Relaxed structures from a DFT study of Co on Al's site in Al2O3 (R-3c)

They can include metastable forms and reference structures, such as a clean host or a free molecule. Learned potentials proposed many of the starting structures, and made any amorphous part.

A periodic cell (Al75CoO114, charge -2, net moment 2 μB), relaxed in HSE06:
190
Lattice="4.7596 10.9917 -4.3321 7.1393 -9.6178 -4.3321 -11.8989 -1.374 -4.3321" pbc="T T T"
Al -0.005 -0.004 -11.077
Al -0.012 -2.743 -10.584
Al -2.377 1.361 -10.584
Al 2.382 1.372 -10.593
O -3.114 -5.395 -9.754
O -0.913 -4.158 -9.8
O -3.103 -2.871 -9.777
O -0.721 -1.252 -9.777
O -3.314 0.001 -9.777
O 1.471 0 -9.754
O -0.701 1.288 -9.8
O 1.647 -2.858 -9.748
O 4.03 -1.258 -9.747
O 6.216 0.003 -9.749
O 4.032 1.265 -9.749
O -3.107 2.854 -9.748
O 1.656 2.853 -9.749
O -0.924 4.121 -9.746
O -3.122 5.368 -9.739
Al -4.758 -5.495 -8.896
Al 0 -5.492 -8.907
Al 2.379 -1.373 -8.896
Al 7.14 -1.374 -8.906
Al -4.759 2.746 -8.896
Al -0.003 2.745 -8.907
Al 4.757 2.751 -8.906
Al -2.398 6.857 -8.902
Al -2.379 -1.374 -8.797
Al -4.759 -8.246 -8.424
Al -2.38 -4.131 -8.446
Al 2.368 -4.115 -8.41
Al -4.767 0.005 -8.446
Al 0.009 0.004 -8.446
Al 4.762 0.001 -8.424
Al 9.52 0 -8.442
Al -2.379 4.107 -8.41
Al 2.376 4.123 -8.427
Al -4.761 8.247 -8.422
O -1.585 -2.714 -7.715
O -3.936 -1.392 -7.715
O -1.616 -0.017 -7.715
O -3.829 -9.622 -7.591
O -6.412 -8.355 -7.588
O -1.649 -8.357 -7.583
O -4.032 -6.767 -7.581
O 0.728 -6.755 -7.58
O -6.219 -5.506 -7.585
O -1.46 -5.512 -7.593
O 3.3 -5.478 -7.563
O -4.034 -4.25 -7.588
O 0.726 -4.233 -7.577
O 5.493 -4.229 -7.578
O -6.407 -2.634 -7.577
O 3.119 -2.633 -7.585
O 7.868 -2.639 -7.589
O 0.938 -1.369 -7.588
O 5.683 -1.377 -7.588
O 10.444 -1.375 -7.6
O -6.422 -0.101 -7.593
O 3.118 -0.109 -7.581
O 7.867 -0.113 -7.6
O -4.042 1.497 -7.588
O 0.745 1.491 -7.593
O 5.488 1.494 -7.591
O 10.248 1.488 -7.6
O -1.456 2.744 -7.577
O 3.303 2.75 -7.583
O 8.06 2.749 -7.589
O -6.223 2.754 -7.581
O -4.038 4.017 -7.585
O 0.727 4.007 -7.58
O 5.486 4.015 -7.579
O -6.408 5.609 -7.588
O -1.665 5.596 -7.563
O 3.109 5.6 -7.58
O -3.843 6.871 -7.578
O -6.408 8.133 -7.589
O -1.656 8.126 -7.573
O -4.025 9.729 -7.579
O 0.909 6.844 -7.533
Al -7.135 -6.875 -6.731
Al -2.382 -6.869 -6.738
Al 2.374 -6.858 -6.727
Al -4.685 -2.706 -6.732
Al -0.073 -2.705 -6.732
Al 4.763 -2.743 -6.731
Al 9.52 -2.741 -6.744
Al -2.38 1.288 -6.732
Al -7.137 1.376 -6.737
Al 2.381 1.371 -6.738
Al 7.146 1.37 -6.744
Al -4.765 5.496 -6.731
Al -0.007 5.484 -6.727
Al 4.756 5.5 -6.74
Al -2.373 9.619 -6.74
Al 2.385 -9.609 -6.267
Al 0 -5.479 -6.265
Al 4.764 -5.497 -6.255
Al -7.123 -1.382 -6.265
Al 7.15 -1.366 -6.252
Al -9.52 2.747 -6.261
Al -0.014 2.738 -6.265
Al 4.761 2.75 -6.261
Al -2.381 6.874 -6.255
Al 2.37 6.869 -6.267
Al 7.137 6.866 -6.255
Al -4.766 -5.475 -6.247
Co -2.379 -1.374 -6.197
Al 2.366 -1.39 -6.247
Al -4.738 2.743 -6.247
O 6.375 0.122 -5.467
O 4.033 -9.729 -5.42
O 1.646 -8.131 -5.404
O 6.415 -8.133 -5.417
O -0.918 -6.87 -5.419
O 3.841 -6.862 -5.405
O -3.109 -5.634 -5.41
O 1.653 -5.615 -5.408
O 6.416 -5.609 -5.415
O -5.558 -4.048 -5.41
O -0.727 -4.021 -5.415
O 4.052 -4.015 -5.407
O -3.429 -2.911 -5.357
O 1.526 -2.79 -5.41
O -8.068 -2.746 -5.408
O 6.222 -2.745 -5.416
O -10.243 -1.481 -5.404
O -5.498 -1.481 -5.415
O -0.523 -1.515 -5.356
O 4.033 -1.488 -5.414
O -7.869 0.108 -5.419
O 1.674 0.123 -5.41
O -3.185 0.304 -5.356
O -10.438 1.372 -5.417
O -5.703 1.388 -5.41
O -0.913 1.38 -5.415
O 3.841 1.381 -5.417
O -7.875 2.635 -5.417
O 1.649 2.639 -5.419
O 6.405 2.647 -5.422
O -3.105 2.715 -5.41
O -5.487 4.236 -5.414
O -0.723 4.238 -5.408
O 4.029 4.232 -5.417
O -3.308 5.516 -5.407
O 1.46 5.49 -5.404
O 6.214 5.492 -5.415
O -0.736 6.756 -5.405
O 4.029 6.755 -5.418
O 6.416 8.349 -5.405
O 1.65 8.356 -5.42
O 3.838 9.615 -5.42
Al 4.761 -8.245 -4.574
Al -2.38 -4.115 -4.586
Al 2.401 -4.132 -4.57
Al -9.514 0.001 -4.574
Al -4.753 -0.003 -4.586
Al -0.005 -0.004 -4.586
Al 4.764 -0.002 -4.575
Al -2.381 4.144 -4.57
Al 2.379 4.118 -4.574
Al 4.759 8.244 -4.574
Al 2.378 -6.873 -4.09
Al -4.761 -2.783 -4.1
Al 0.032 -2.732 -4.1
Al 4.773 -2.741 -4.078
Al -7.135 1.377 -4.095
Al -2.409 1.393 -4.1
Al 2.382 1.369 -4.095
Al 0.005 5.496 -4.09
Al 4.758 5.497 -4.092
O 3.107 2.859 -3.251
O 3.102 5.379 -3.259
O 3.111 -5.39 -3.246
O 0.931 -4.124 -3.241
O -1.646 -2.87 -3.249
O 3.126 -2.866 -3.231
O -4.041 -1.261 -3.249
O 0.759 -1.261 -3.2
O -6.222 0.004 -3.248
O -1.45 0.008 -3.249
O 3.307 -0.001 -3.248
O -4.046 1.287 -3.2
O 0.736 1.265 -3.248
O -1.653 2.867 -3.241
O 0.92 4.117 -3.247
Al -2.379 -1.374 -2.445
Al 2.394 -1.375 -2.395
Al -0.002 2.742 -2.408
Al 0.007 -0.009 -1.935

A periodic cell (Al75CoO114, charge -1, net moment 3 μB), relaxed in HSE06:
190
Lattice="4.7596 10.9917 -4.3321 7.1393 -9.6178 -4.3321 -11.8989 -1.374 -4.3321" pbc="T T T"
Al -0.003 -0.001 -11.072
Al -0.007 -2.744 -10.586
Al -2.379 1.366 -10.586
Al 2.38 1.372 -10.591
O -3.111 -5.39 -9.751
O -0.917 -4.141 -9.775
O -3.104 -2.865 -9.763
O -0.726 -1.256 -9.763
O -3.309 -0.001 -9.763
O 1.464 0 -9.751
O 6.218 0.002 -9.75
O -0.714 1.276 -9.775
O 1.649 -2.858 -9.748
O 4.031 -1.259 -9.748
O 4.032 1.263 -9.748
O -3.109 2.857 -9.748
O 1.654 2.853 -9.747
O -0.925 4.12 -9.747
O -3.117 5.375 -9.743
Al -4.758 -5.496 -8.901
Al 0 -5.493 -8.906
Al 2.38 -1.373 -8.901
Al 7.139 -1.374 -8.905
Al -4.761 2.747 -8.901
Al -0.002 2.746 -8.906
Al 4.759 2.749 -8.905
Al -2.392 6.862 -8.904
Al -2.38 -1.374 -8.849
Al -4.759 -8.246 -8.424
Al -2.377 -4.125 -8.433
Al 2.376 -4.118 -8.418
Al -4.763 -0.001 -8.433
Al 0.001 0.003 -8.433
Al 4.762 0.001 -8.424
Al 9.519 0 -8.429
Al -2.381 4.116 -8.418
Al 2.376 4.117 -8.425
Al -4.761 8.247 -8.422
O -1.607 -2.68 -7.656
O -3.897 -1.39 -7.656
O -1.635 -0.052 -7.655
O -3.833 -9.62 -7.586
O -6.412 -8.356 -7.586
O -1.652 -8.356 -7.581
O -4.033 -6.765 -7.581
O 0.727 -6.755 -7.579
O -6.219 -5.504 -7.585
O -1.459 -5.505 -7.586
O 3.302 -5.486 -7.572
O -4.034 -4.247 -7.586
O 0.73 -4.235 -7.58
O 5.492 -4.232 -7.58
O -6.412 -2.637 -7.58
O 3.117 -2.634 -7.585
O 7.869 -2.637 -7.585
O 0.936 -1.371 -7.586
O 5.683 -1.375 -7.586
O 10.443 -1.374 -7.591
O -6.417 -0.106 -7.586
O 3.116 -0.11 -7.581
O 7.867 -0.113 -7.591
O -4.04 1.495 -7.587
O 0.738 1.488 -7.586
O 5.489 1.49 -7.586
O 10.248 1.487 -7.591
O -1.457 2.749 -7.58
O 3.303 2.748 -7.581
O 8.061 2.748 -7.585
O -6.222 2.753 -7.581
O -4.036 4.016 -7.585
O 0.728 4.007 -7.579
O 5.487 4.012 -7.58
O -6.41 5.609 -7.586
O -1.659 5.602 -7.572
O 3.107 5.602 -7.581
O -3.84 6.872 -7.58
O 0.914 6.851 -7.551
O -6.41 8.133 -7.585
O -1.654 8.129 -7.577
O -4.028 9.73 -7.58
Al -7.139 -6.874 -6.736
Al -2.383 -6.871 -6.737
Al 2.375 -6.861 -6.731
Al -4.734 -2.737 -6.741
Al -0.022 -2.732 -6.741
Al 4.763 -2.746 -6.736
Al 9.52 -2.744 -6.74
Al -2.383 1.346 -6.741
Al -7.138 1.377 -6.737
Al 2.382 1.371 -6.738
Al 7.142 1.372 -6.74
Al -4.763 5.498 -6.736
Al -0.005 5.487 -6.731
Al 4.758 5.498 -6.739
Al -2.377 9.618 -6.739
Al 2.383 -9.611 -6.261
Al -4.765 -5.489 -6.253
Al -0.003 -5.488 -6.26
Al 4.762 -5.497 -6.257
Al -7.131 -1.376 -6.26
Al 2.377 -1.383 -6.253
Al 7.146 -1.37 -6.254
Al -9.521 2.748 -6.259
Al -4.75 2.75 -6.253
Al -0.005 2.742 -6.26
Al 4.761 2.749 -6.259
Al -2.38 6.872 -6.257
Al 2.372 6.869 -6.261
Al 7.137 6.868 -6.257
Co -2.38 -1.374 -6.152
O 4.033 -9.729 -5.417
O 1.648 -8.131 -5.407
O 6.412 -8.134 -5.418
O -0.921 -6.871 -5.416
O 3.839 -6.866 -5.409
O -3.112 -5.629 -5.411
O 1.651 -5.612 -5.411
O 6.414 -5.61 -5.416
O -5.534 -4.034 -5.417
O -0.73 -4.015 -5.415
O 4.043 -4.013 -5.411
O -3.392 -2.87 -5.376
O 1.501 -2.776 -5.417
O -8.065 -2.745 -5.411
O 6.22 -2.747 -5.416
O -10.245 -1.483 -5.407
O -5.492 -1.482 -5.415
O -0.578 -1.503 -5.376
O 4.034 -1.488 -5.415
O -7.869 0.111 -5.416
O 1.671 0.119 -5.411
O 6.391 0.117 -5.443
O -3.169 0.25 -5.376
O -10.441 1.373 -5.416
O -5.698 1.388 -5.411
O -0.917 1.375 -5.415
O 3.842 1.379 -5.415
O -7.874 2.637 -5.415
O 1.652 2.637 -5.416
O 6.407 2.641 -5.419
O -3.106 2.687 -5.417
O -5.488 4.237 -5.415
O -0.724 4.236 -5.411
O 4.03 4.234 -5.416
O -3.305 5.508 -5.411
O 1.459 5.492 -5.407
O 6.214 5.494 -5.416
O -0.733 6.757 -5.409
O 4.029 6.757 -5.418
O 1.65 8.357 -5.417
O 6.414 8.352 -5.409
O 3.837 9.616 -5.417
Al 4.76 -8.244 -4.573
Al -2.382 -4.135 -4.573
Al 2.393 -4.129 -4.572
Al -9.517 0 -4.573
Al -4.77 0.009 -4.573
Al 0.013 0.005 -4.573
Al 4.763 -0.001 -4.574
Al -2.38 4.136 -4.572
Al 2.38 4.12 -4.573
Al 4.759 8.243 -4.573
Al 2.378 -6.873 -4.09
Al -4.762 -2.771 -4.096
Al 0.021 -2.739 -4.096
Al 4.765 -2.747 -4.086
Al -7.142 1.379 -4.093
Al -2.398 1.388 -4.096
Al 2.386 1.374 -4.093
Al 0.004 5.496 -4.09
Al 4.758 5.497 -4.092
O -1.651 -2.862 -3.254
O -4.033 -1.261 -3.254
O -1.455 0.001 -3.254
O 3.105 5.382 -3.254
O 3.109 -5.388 -3.248
O 0.926 -4.123 -3.245
O 3.118 -2.864 -3.239
O 0.749 -1.261 -3.219
O -6.221 0.004 -3.248
O 3.306 0.001 -3.247
O -4.042 1.279 -3.219
O 0.735 1.264 -3.248
O -1.652 2.864 -3.245
O 3.108 2.861 -3.249
O 0.922 4.119 -3.247
Al -2.38 -1.374 -2.419
Al 2.39 -1.374 -2.399
Al -0.001 2.745 -2.407
Al 0.005 -0.006 -1.929

A periodic cell (Al75CoO114, charge +1, net moment 1 μB), relaxed in HSE06:
190
Lattice="4.7596 10.9917 -4.3321 7.1393 -9.6178 -4.3321 -11.8989 -1.374 -4.3321" pbc="T T T"
Al 0.002 -0.001 -11.082
Al 0.006 -2.754 -10.596
Al -2.379 1.382 -10.596
Al 2.38 1.375 -10.59
O -3.113 -5.383 -9.748
O -0.93 -4.11 -9.73
O -3.113 -2.861 -9.745
O 1.652 -2.861 -9.747
O -0.725 -1.266 -9.745
O 4.033 -1.264 -9.746
O -3.302 0.005 -9.745
O 1.458 -0.005 -9.748
O 6.217 -0.001 -9.748
O -0.736 1.249 -9.73
O 4.031 1.261 -9.747
O -3.108 2.861 -9.747
O 1.649 2.859 -9.746
O -0.922 4.12 -9.746
O -3.105 5.385 -9.749
Al -2.38 -1.374 -8.973
Al -4.77 -5.5 -8.907
Al -0.001 -5.496 -8.903
Al 2.388 -1.381 -8.907
Al 7.139 -1.375 -8.908
Al 0 2.748 -8.904
Al 4.76 2.748 -8.906
Al -4.758 2.758 -8.907
Al -2.383 6.869 -8.904
Al -4.759 -8.244 -8.422
Al -2.4 -4.148 -8.436
Al 2.381 -4.125 -8.426
Al -4.772 0.03 -8.436
Al 0.032 -0.005 -8.436
Al 4.759 0 -8.422
Al 9.519 0 -8.428
Al -2.379 4.124 -8.426
Al 2.381 4.118 -8.423
Al -4.759 8.242 -8.425
O -3.84 -9.618 -7.579
O -6.409 -8.357 -7.578
O -1.653 -8.356 -7.581
O -4.031 -6.755 -7.581
O 0.728 -6.758 -7.582
O -6.216 -5.492 -7.579
O -1.46 -5.491 -7.579
O 3.303 -5.5 -7.585
O -4.032 -4.23 -7.579
O 0.728 -4.233 -7.581
O 5.487 -4.233 -7.582
O -6.41 -2.636 -7.581
O -1.65 -2.617 -7.574
O 3.104 -2.637 -7.579
O 7.867 -2.635 -7.583
O -3.822 -1.385 -7.574
O 0.919 -1.377 -7.579
O 5.682 -1.372 -7.578
O 10.44 -1.373 -7.579
O -6.406 -0.113 -7.579
O -1.669 -0.12 -7.574
O 3.106 -0.113 -7.581
O 7.869 -0.112 -7.579
O -4.027 1.484 -7.579
O 0.725 1.482 -7.579
O 5.489 1.484 -7.579
O 10.247 1.484 -7.579
O -6.215 2.746 -7.581
O -1.458 2.746 -7.581
O 3.303 2.747 -7.581
O 8.063 2.748 -7.583
O -4.029 4.007 -7.578
O 0.728 4.009 -7.582
O 5.489 4.007 -7.582
O -6.413 5.607 -7.578
O -1.649 5.61 -7.585
O 3.11 5.609 -7.583
O -3.838 6.868 -7.582
O 0.928 6.88 -7.597
O -6.412 8.13 -7.583
O -1.659 8.133 -7.579
O -4.034 9.73 -7.582
Al -7.14 -6.868 -6.74
Al -2.379 -6.872 -6.738
Al 2.381 -6.873 -6.743
Al -4.78 -2.766 -6.729
Al 0.025 -2.757 -6.729
Al 4.758 -2.749 -6.74
Al 9.517 -2.749 -6.749
Al -7.142 1.374 -6.738
Al -2.385 1.4 -6.729
Al 2.381 1.376 -6.738
Al 7.139 1.376 -6.749
Al -4.758 5.495 -6.74
Al 0.001 5.498 -6.743
Al 4.761 5.49 -6.735
Al -2.386 9.619 -6.735
Al 2.378 -9.62 -6.254
Al -4.756 -5.505 -6.256
Al 0.003 -5.501 -6.257
Al 4.758 -5.494 -6.257
Al -7.146 -1.374 -6.257
Co -2.38 -1.374 -6.339
Al 2.386 -1.366 -6.256
Al 7.131 -1.377 -6.264
Al -9.519 2.747 -6.258
Al -4.77 2.749 -6.256
Al 4.758 2.748 -6.258
Al 0.003 2.753 -6.257
Al -2.381 6.867 -6.257
Al 2.382 6.87 -6.254
Al 7.141 6.87 -6.257
O -3.271 -2.737 -5.452
O -0.754 -1.465 -5.451
O -3.115 0.079 -5.451
O 4.031 -9.731 -5.42
O 1.653 -8.132 -5.42
O 6.409 -8.132 -5.416
O -0.923 -6.87 -5.415
O 3.836 -6.872 -5.42
O -3.105 -5.604 -5.416
O 1.652 -5.606 -5.417
O 6.408 -5.609 -5.414
O -5.47 -4.005 -5.409
O -0.723 -4.002 -5.418
O 4.028 -4.008 -5.417
O -8.061 -2.75 -5.417
O 1.443 -2.734 -5.409
O 6.215 -2.748 -5.415
O -10.249 -1.488 -5.42
O -5.485 -1.496 -5.418
O 4.032 -1.484 -5.414
O -7.868 0.112 -5.415
O 1.646 0.113 -5.416
O 6.425 0.112 -5.398
O -10.443 1.374 -5.415
O -5.681 1.369 -5.416
O -0.933 1.375 -5.418
O 3.838 1.373 -5.414
O -7.868 2.638 -5.414
O -3.114 2.617 -5.409
O 1.651 2.635 -5.415
O 6.414 2.639 -5.416
O -5.491 4.234 -5.414
O -0.731 4.233 -5.417
O 4.031 4.234 -5.415
O -3.303 5.492 -5.417
O 1.456 5.497 -5.42
O 6.217 5.498 -5.414
O -0.727 6.758 -5.42
O 4.031 6.759 -5.416
O 1.651 8.356 -5.42
O 6.409 8.357 -5.42
O 3.836 9.618 -5.42
Al 4.759 -8.244 -4.576
Al -2.362 -4.132 -4.568
Al 2.382 -4.124 -4.572
Al -9.52 -0.001 -4.574
Al -4.778 -0.011 -4.568
Al -0.001 0.02 -4.568
Al 4.759 0 -4.571
Al -2.38 4.125 -4.572
Al 2.379 4.123 -4.574
Al 4.76 8.244 -4.576
Al 2.38 -6.869 -4.093
Al 0.005 -2.768 -4.07
Al -4.78 -2.742 -4.07
Al 4.756 -2.748 -4.094
Al -7.143 1.375 -4.09
Al -2.365 1.388 -4.07
Al 2.382 1.376 -4.09
Al -0.002 5.496 -4.093
Al 4.759 5.495 -4.09
O 3.11 -5.384 -3.25
O -1.649 -2.857 -3.259
O 3.104 -2.859 -3.253
O -4.03 -1.266 -3.259
O 0.716 -1.263 -3.265
O -6.217 -0.003 -3.251
O -1.461 0 -3.259
O -4.025 1.252 -3.265
O 0.726 1.263 -3.251
O 0.925 -4.129 -3.247
O 3.302 0 -3.25
O -1.647 2.865 -3.247
O 3.108 2.861 -3.249
O 0.924 4.124 -3.25
O 3.11 5.386 -3.247
Al -2.38 -1.374 -2.409
Al 2.377 -1.374 -2.41
Al 0.004 2.752 -2.403
Al -0.002 0.002 -1.922

A periodic cell (Al75CoO114), relaxed in HSE06:
190
Lattice="4.7596 10.9917 -4.3321 7.1393 -9.6178 -4.3321 -11.8989 -1.374 -4.3321" pbc="T T T"
Al 0 -0.002 -11.076
Al 0.001 -2.75 -10.593
Al -2.379 1.376 -10.593
Al 2.381 1.373 -10.591
O -3.11 -2.861 -9.751
O -0.727 -1.263 -9.752
O -3.303 0.002 -9.751
O -3.111 -5.385 -9.749
O -0.926 -4.118 -9.743
O 1.651 -2.86 -9.748
O 4.032 -1.263 -9.748
O 1.459 -0.002 -9.749
O 6.217 0 -9.748
O -0.73 1.257 -9.743
O 4.031 1.262 -9.748
O -3.109 2.859 -9.748
O 1.65 2.857 -9.748
O -0.923 4.119 -9.747
O -3.109 5.382 -9.747
Al -4.764 -5.498 -8.905
Al -0.002 -5.495 -8.903
Al -2.38 -1.374 -8.926
Al 2.383 -1.377 -8.905
Al 7.14 -1.374 -8.908
Al -0.001 2.746 -8.903
Al 4.759 2.748 -8.907
Al -4.76 2.752 -8.905
Al -2.379 6.868 -8.905
Al -4.76 -8.245 -8.425
Al -2.39 -4.133 -8.428
Al 2.377 -4.122 -8.422
Al -4.764 0.014 -8.428
Al 0.014 -0.004 -8.428
Al 4.76 0 -8.425
Al 9.519 0 -8.43
Al -2.379 4.119 -8.422
Al 2.379 4.123 -8.424
Al -4.759 8.243 -8.425
O -3.838 -9.619 -7.582
O -6.41 -8.357 -7.581
O -1.651 -8.357 -7.582
O -4.032 -6.76 -7.582
O 0.728 -6.756 -7.582
O -6.217 -5.497 -7.581
O -1.46 -5.496 -7.582
O 3.301 -5.495 -7.581
O -4.033 -4.236 -7.584
O 0.725 -4.23 -7.579
O 5.488 -4.234 -7.581
O -6.405 -2.636 -7.579
O -1.647 -2.636 -7.592
O 3.109 -2.636 -7.581
O 7.867 -2.636 -7.583
O -3.839 -1.379 -7.592
O 0.925 -1.375 -7.584
O 5.682 -1.373 -7.581
O 10.441 -1.374 -7.583
O -6.41 -0.11 -7.582
O -1.654 -0.109 -7.592
O 3.109 -0.112 -7.582
O 7.868 -0.112 -7.583
O -4.032 1.488 -7.584
O 0.729 1.483 -7.582
O 5.489 1.485 -7.581
O 10.247 1.485 -7.583
O -6.218 2.748 -7.582
O -1.46 2.742 -7.579
O 3.302 2.748 -7.582
O 8.062 2.748 -7.583
O -4.032 4.01 -7.581
O 0.727 4.008 -7.582
O 5.488 4.01 -7.582
O -6.412 5.607 -7.581
O -1.652 5.606 -7.581
O 3.109 5.608 -7.583
O -3.837 6.869 -7.582
O 0.922 6.869 -7.582
O -6.41 8.131 -7.583
O -1.651 8.131 -7.582
O -4.031 9.729 -7.582
Al -7.14 -6.87 -6.738
Al -2.38 -6.871 -6.739
Al 2.379 -6.87 -6.74
Al -4.75 -2.751 -6.725
Al -0.003 -2.739 -6.725
Al 4.759 -2.749 -6.738
Al 9.518 -2.748 -6.744
Al -7.141 1.374 -6.739
Al -2.387 1.367 -6.725
Al 2.381 1.374 -6.739
Al 7.14 1.374 -6.744
Al -4.759 5.496 -6.738
Al 0 5.495 -6.74
Al 4.759 5.496 -6.741
Al -2.379 9.617 -6.74
Al 2.38 -9.618 -6.261
Al -4.76 -5.499 -6.257
Al 0 -5.494 -6.258
Al 4.759 -5.496 -6.258
Al -7.138 -1.376 -6.258
Co -2.38 -1.374 -6.35
Al 2.381 -1.373 -6.257
Al 7.137 -1.375 -6.261
Al -9.52 2.747 -6.259
Al -4.762 2.748 -6.257
Al -0.003 2.747 -6.258
Al 4.759 2.749 -6.259
Al -2.38 6.869 -6.258
Al 2.379 6.869 -6.261
Al 7.14 6.87 -6.258
O 4.031 -9.73 -5.418
O 1.651 -8.132 -5.417
O 6.411 -8.133 -5.416
O -0.923 -6.87 -5.417
O 3.837 -6.87 -5.416
O -3.108 -5.611 -5.416
O 1.651 -5.607 -5.415
O 6.41 -5.609 -5.416
O -5.489 -4.015 -5.413
O -0.728 -4.011 -5.416
O 4.031 -4.01 -5.415
O -3.312 -2.763 -5.422
O -8.062 -2.749 -5.415
O 1.461 -2.747 -5.413
O 6.217 -2.748 -5.416
O -10.248 -1.486 -5.417
O -5.49 -1.487 -5.416
O -0.711 -1.488 -5.422
O 4.033 -1.485 -5.415
O -7.868 0.111 -5.417
O -3.117 0.127 -5.422
O 1.653 0.113 -5.416
O 6.416 0.113 -5.411
O -10.442 1.373 -5.416
O -5.685 1.374 -5.416
O -0.923 1.375 -5.416
O 3.839 1.374 -5.416
O -7.87 2.637 -5.416
O -3.112 2.638 -5.413
O 1.651 2.636 -5.417
O 6.411 2.638 -5.417
O -5.491 4.235 -5.415
O -0.73 4.233 -5.415
O 4.031 4.234 -5.416
O -3.304 5.496 -5.415
O 1.457 5.495 -5.417
O 6.216 5.497 -5.416
O -0.729 6.757 -5.416
O 4.03 6.758 -5.416
O 1.651 8.355 -5.418
O 6.411 8.355 -5.416
O 3.837 9.617 -5.418
Al 4.759 -8.245 -4.576
Al -2.377 -4.117 -4.58
Al 2.38 -4.121 -4.573
Al -9.519 -0.001 -4.575
Al -4.756 -0.006 -4.58
Al -0.007 -0.001 -4.58
Al 4.761 0 -4.571
Al -2.381 4.122 -4.573
Al 2.379 4.121 -4.575
Al 4.759 8.244 -4.576
Al 2.379 -6.869 -4.093
Al -4.758 -2.746 -4.09
Al -0.004 -2.748 -4.09
Al 4.761 -2.746 -4.09
Al -7.138 1.373 -4.092
Al -2.379 1.37 -4.09
Al 2.378 1.372 -4.092
Al -0.001 5.495 -4.093
Al 4.758 5.496 -4.093
O -1.652 -2.861 -3.251
O -4.032 -1.261 -3.251
O 0.729 -1.262 -3.25
O -6.217 -0.001 -3.251
O -1.456 -0.001 -3.251
O 0.728 1.262 -3.251
O 3.108 2.859 -3.25
O 3.108 -5.384 -3.249
O 0.922 -4.122 -3.249
O 3.11 -2.86 -3.248
O 3.304 -0.001 -3.25
O -4.031 1.262 -3.25
O -1.652 2.859 -3.249
O 0.922 4.121 -3.25
O 3.108 5.384 -3.249
Al -2.38 -1.374 -2.415
Al 2.38 -1.374 -2.408
Al -0.001 2.747 -2.408
Al 0 -0.001 -1.929
